Simulation summary

compound & space group & system & functional & remark & result \\
\hline
LiBaBO3 & P21/c & Mn substituting for Li, 1 in 4 & TASK & - & net magnetic moment of the simulation cell (spin only) 4 μB; largest atomic spin magnetic moment 4.244 μB \\
Zn$_2$CuPd & P4/mmm & - & HSE03 & doubtful: it relaxed to a cell whose proportions differ from the given one's by over 8% & DOS within ~0.4 eV of E$_F$ 0.291 states/eV per atom \\